DFT results

Compound; Space group; System; Theory; Remark; Surface energy σ [J/m²]
(100) Rb2SiH5F surface; I4mm, tetragonal; 11.4 Å film; PET-MAD-S 1.6+D3(BJ) (machine-learned potential); -; 0.3
MnCo5Ga2; I4/mmm; (100) surface, 6.0 Å film; HSE06; doubtful: it includes the strain energy of another functional's geometry; 1.5
magnesium manganese selenide Mg2MnSe3; Imm2, orthorhombic; (100)-oriented surface, 4.2 Å film; PBEsol+SOC; "not the ground state; doubtful: it includes the strain energy of another functional's geometry"; 0.4
zirconium chromium germanide ZrCr6Ge6; P6/mmm, hexagonal; (10-11)-oriented surface, 3.8 Å film; PET-OMat-S (machine-learned potential); -; 1.4
(100) ordered In0.8Al0.2P surface; I-4m2, tetragonal; 4.1 Å film; HSEsol; doubtful: it includes the strain energy of another functional's geometry; 0.6
vanadium molybdenum silicide VMoSi; P-62m, hexagonal; (10-10)-oriented surface, 23.0 Å film; PET-OMat-S (machine-learned potential); -; 2.4
(11-20) ordered Ga0.8Al0.2P0.6As0.4 surface; R3m, rhombohedral; 7.8 Å film; LDA; doubtful: it includes the strain energy of another functional's geometry; 0.9
(11-20) ordered Mg0.5Cd0.25Hg0.25Te surface; P3m1, trigonal; 4.6 Å film; vdW-DF2; doubtful: it includes the strain energy of another functional's geometry; 0.3
CoNi2Cu; R-3m; (11-20) surface, 4.9 Å film; PBEsol; -; 2.6
Na5InO4; Pmmn; (010) surface, 3.8 Å film; HSE06; -; 0.8
(10-11) Ca2SF2 surface; P-3m1, trigonal; 9.0 Å film; LDA; doubtful: it includes the strain energy of another functional's geometry; 1.3
(0001) hexagonal LaBr3 surface; -; 6.7 Å film; r2SCAN+D4; -; 0.4
Co4Ga3Ge; P4/mmm; (110) surface, 6.0 Å film; PBEsol; -; 1.5
SrCaHgAs2; Cmc21; (110) surface, 12.7 Å film; WC; doubtful: it includes the strain energy of another functional's geometry; 0.9
(11-20) Ti4BiN2S surface; P-6m2, hexagonal; 6.4 Å film; HSE06; doubtful: it includes the strain energy of another functional's geometry; 1.4
(001) intermetallic UPt surface; Cmcm, orthorhombic; 7.9 Å film; PBEsol+SOC; -; 1.7